Simulation summary

Compound; Space group; Case; Method; Remark; Electron affinity (EA) [eV]
CuPt-ordered GaAlAs₂(11-20); -; film 8.1 angstroms in thickness; HSE06; -; 3.82
MgZnO₂(11-20); P3m1; film 6.5 angstroms in thickness; optB86b-vdW; -; 3.70
Al₂GeSiO₇(010); Cm; film 11.8 angstroms in thickness; LAK; -; 3.86
RbLi₂H₃(11-20); P-3m1; film 6.7 angstroms in thickness; HSE06; doubtful: the cells may differ in a second way, such as a distortion that only some of them made, so their differences needn't come from the stated change; 0.85
CaCdF₄(100); C2/m; film 6.2 angstroms in thickness; PBEsol+D3; -; 3.34
InGaSe₂; R3m; isolated sheet, 1-layer slab; PBEsol+D3(BJ); doubtful; 4.50
In3P2As; I-4m2; (100) surface, 4.3 Å film; PBE; -; 3.60
Sb₄SeS₅; -; isolated sheet; HSEsol; doubtful; 4.76
Al₂AsSb(11-20); R3m; film 8.5 angstroms in thickness; HSE06@PBE; -; 3.87
zinc-blende BP(110); -; film 20.8 angstroms in thickness; AM05; -; 5.08
ZrTiO4; Pmn21; (100) surface, 3.9 Å film; HSE06; -; 2.77
BaSrF₄(11-20); R-3m; film 4.3 angstroms in thickness; HSE06@PBE; -; 0.96